DFT (PBEsol) predicts that antisite disorder in TiSi in Pnma (long-range order parameter 0.90, where 1 is ordered and 0 random, begun with parallel moments) (remark: relaxed without spin) has a root-mean-square displacement of atoms from their ideal lattice positions of 0.19 Å and a largest principal strain against the equal-volume perfect lattice in any cell, good to 2 points of 1.4 %.